- Sr2Ni3(100) surface (Immm), slab thickness = 8.4 Å: MGGAC vacuum work function 2.7 eV
- Co3PdNi3(100) surface (I4mm), slab thickness = 6.3 Å: r²SCAN average nearest-neighbour interatomic distance 2.382 Å, distance between the top and bottom atomic planes of the slab 5.546 Å, closest atom–atom distance 2.291 Å
- TiIrSi (P-62m): r²SCAN theoretical VBM–CBM gap 0.0 eV
- La2Ni4P3 (I-4m2), point defect Vac_La^0, supercell of 36 atoms: PBEsol density of states within about 0.4 eV of the Fermi energy 0.547 states/eV per atom